First-principles data

short-circuited metal-insulator-metal stack (metal: Rh(111), insulator: wurtzite GaN(0001)), 8-cation-plane slab, fcc Rh epitaxially strained to the slab, atomically abrupt contacts, no domain walls by PBEsol with a finer k-mesh on r²SCAN+rVV10 geometries (remark: the same calculation in HSE06 missed its lab check; in GaN, electron barriers came out too high and hole barriers too low) => n-type Schottky barrier with polarisation pointing away from the interface 0.98 eV, conduction-band offset from the electrode Fermi level (P toward the interface) 1.15 eV, hole Schottky barrier height with polarization pointing away from the interface 0.92 eV, hole Schottky barrier height with polarization pointing toward the interface 0.75 eV
short-circuited IrAl/BaTiO3/IrAl (001) heterostructure with Ir-terminated IrAl and with BaTiO3 in the tetragonal P4mm phase, 16 cation planes thick, ending in TiO2 below and BaO above, CsCl-type IrAl strained to fit the film, abrupt single-domain model, polarized toward the top interface by TASK on r²SCAN+rVV10 geometries (remark: the same calculation in HSE06 missed its lab check; the electrode is strained by up to 6.2%) => n-type Schottky barrier with polarisation pointing away from the interface 0.51 eV, conduction-band offset from the electrode Fermi level (P toward the interface) 0.86 eV, hole Schottky barrier height with polarization pointing away from the interface 2.12 eV, hole Schottky barrier height with polarization pointing toward the interface 1.76 eV
shorted metal-ferroelectric-metal structure of Pca2_1 Hf0.5Zr0.5O2(001) with V-terminated VN(111) as top and bottom electrodes, t_FE = 8 cation layers, ordered cations, B1-VN strained to the FE lattice, abrupt monodomain model, P vs. cubic fluorite by RPBE on r²SCAN+rVV10 geometries (remark: the same calculation in HSE06 missed its lab check) => n-type Schottky barrier with polarisation pointing away from the interface 1.10 eV, conduction-band offset from the electrode Fermi level (P toward the interface) 1.42 eV, hole Schottky barrier height with polarization pointing away from the interface 3.06 eV, hole Schottky barrier height with polarization pointing toward the interface 2.74 eV
ferroelectric orthorhombic (Pca2_1) Hf0.5Zr0.5O2(001) sandwiched between short-circuited Si-terminated MoSi2(001) electrodes, 8 cation planes thick, ordered alloy, tetragonal MoSi2 strained to fit the film, abrupt single-domain model, polarization counted from cubic fluorite by LDA on r²SCAN+rVV10 geometries (remark: the same calculation in HSE06 missed its lab check) => n-type Schottky barrier with polarisation pointing away from the interface 1.23 eV, conduction-band offset from the electrode Fermi level (P toward the interface) 1.85 eV, hole Schottky barrier height with polarization pointing away from the interface 2.78 eV, hole Schottky barrier height with polarization pointing toward the interface 2.16 eV
wurtzite Al0.75Sc0.25N(0001) film sandwiched between N-terminated ZrN(111) electrodes under short-circuit conditions, single-domain film 8 cation planes thick, less abundant cation ordered in zigzag chains, ZrN in the rock-salt structure strained to match the film by TASK on r²SCAN+rVV10 geometries (remark: the same calculation in HSE06 missed its lab check; an electrode reconstructed; an interface reacted) => n-type Schottky barrier with polarisation pointing away from the interface 3.30 eV, conduction-band offset from the electrode Fermi level (P toward the interface) 2.69 eV, hole Schottky barrier height with polarization pointing away from the interface 1.28 eV, hole Schottky barrier height with polarization pointing toward the interface 1.88 eV
SrMoO3/t-KNbO3 (P4mm)/SrMoO3 (001) junction with SrO-terminated electrodes at zero bias (short circuit), abrupt interfaces, cubic-phase perovskite SrMoO3 strained to match a single-domain, NbO2-terminated film of 17 cation planes by PBEsol with a finer k-mesh on r²SCAN+rVV10 geometries (remark: the same calculation in HSE06 missed its lab check; sensitive to the k-mesh; carriers spilled into the film in r2SCAN+rVV10, so barriers and fields reflect a pinned band edge, not the interface; rough, as the potential in the film isn't linear) => n-type Schottky barrier with polarisation pointing away from the interface -0.31 eV, conduction-band offset from the electrode Fermi level (P toward the interface) -0.37 eV, hole Schottky barrier height with polarization pointing away from the interface 1.83 eV, hole Schottky barrier height with polarization pointing toward the interface 1.89 eV
shorted ferroelectric capacitor of (001)-oriented ZrO2 (space group Pca2_1) with NiO2-terminated LaNiO3(001) electrodes, 8 cation planes thick, cubic perovskite LaNiO3 strained to fit the film, abrupt single-domain model, polarization counted from cubic fluorite by PBEsol with a finer k-mesh on r²SCAN+rVV10 geometries (remark: the same calculation in HSE06 missed its lab check; the electrode is strained by up to 5.7%; an electrode reconstructed; carriers spilled into the film in r2SCAN+rVV10, so barriers and fields reflect a pinned band edge, not the interface) => n-type Schottky barrier with polarisation pointing away from the interface 3.82 eV, conduction-band offset from the electrode Fermi level (P toward the interface) 3.59 eV, hole Schottky barrier height with polarization pointing away from the interface 0.04 eV, hole Schottky barrier height with polarization pointing toward the interface 0.27 eV
metal-ferroelectric-metal stack of (001)-oriented P4mm BaTiO3 and Pt(001) electrodes at zero bias, 17 cation planes thick, ending in TiO2, fcc Pt strained to fit the film, abrupt single-domain model by spin-polarized r²SCAN+rVV10 on geometries relaxed without spin (remark: the same calculation in HSE06 missed its lab check; carriers spilled into the film in r2SCAN+rVV10, so barriers and fields reflect a pinned band edge, not the interface) => n-type Schottky barrier with polarisation pointing away from the interface 0.31 eV, conduction-band offset from the electrode Fermi level (P toward the interface) -0.29 eV, hole Schottky barrier height with polarization pointing away from the interface 1.90 eV, hole Schottky barrier height with polarization pointing toward the interface 2.50 eV
short-circuited metal-insulator-metal stack (metal: Al(111), insulator: wurtzite Al0.67Sc0.33N(0001)), 8 cation planes thick, ordered alloy with zigzag chains of the rarer cation, fcc Al strained to fit the film, abrupt single-domain model, with 1/3 F added for each outermost cation at its top interface, polarized away from the top interface by PBEsol on r²SCAN+rVV10 geometries (remark: the same calculation in HSE06 missed its lab check; an electrode reconstructed) => n-type Schottky barrier with polarisation pointing away from the interface 1.37 eV, conduction-band offset from the electrode Fermi level (P toward the interface) 0.74 eV, hole Schottky barrier height with polarization pointing away from the interface 1.26 eV, hole Schottky barrier height with polarization pointing toward the interface 1.90 eV
shorted metal-ferroelectric-metal structure of Pca2_1 HfO2(001) with N-terminated TaN(111) as top and bottom electrodes, film thickness 8 cation planes, misfit strain taken up by rock-salt TaN, sharp interfaces, no domain walls, P measured from cubic fluorite by LDA on r²SCAN+rVV10 geometries (remark: the same calculation in HSE06 missed its lab check; an electrode reconstructed) => n-type Schottky barrier with polarisation pointing away from the interface 1.47 eV, conduction-band offset from the electrode Fermi level (P toward the interface) 2.85 eV, hole Schottky barrier height with polarization pointing away from the interface 2.94 eV, hole Schottky barrier height with polarization pointing toward the interface 1.56 eV
wurtzite GaN(0001) film sandwiched between C-terminated TiC(111) electrodes under short-circuit conditions, 8 cation planes across the film, misfit taken up by straining the rock-salt TiC, single-domain configuration by PBEsol with a finer k-mesh on r²SCAN+rVV10 geometries (remark: the same calculation in HSE06 missed its lab check; an interface reacted; a band edge is near the Fermi level in r2SCAN+rVV10, so carriers may spill into the film; in GaN, electron barriers came out too high and hole barriers too low) => n-type Schottky barrier with polarisation pointing away from the interface 0.03 eV, conduction-band offset from the electrode Fermi level (P toward the interface) 1.62 eV, hole Schottky barrier height with polarization pointing away from the interface 1.84 eV, hole Schottky barrier height with polarization pointing toward the interface 0.25 eV
SrRuO3/t-BaTiO3 (P4mm)/SrRuO3 (001) junction with SrO-terminated electrodes at zero bias (short circuit), 17 cation planes thick, ending in TiO2, cubic perovskite SrRuO3 strained to fit the film, abrupt single-domain model, with Al in place of all the outermost cations at its top interface, polarized toward the top interface, reached by spontaneous reversal from the opposite polarity by PBEsol on r²SCAN+rVV10 geometries (remark: the same calculation in HSE06 missed its lab check; sensitive to spin) => n-type Schottky barrier with polarisation pointing away from the interface 1.03 eV, conduction-band offset from the electrode Fermi level (P toward the interface) 0.98 eV, hole Schottky barrier height with polarization pointing away from the interface 0.79 eV, hole Schottky barrier height with polarization pointing toward the interface 0.85 eV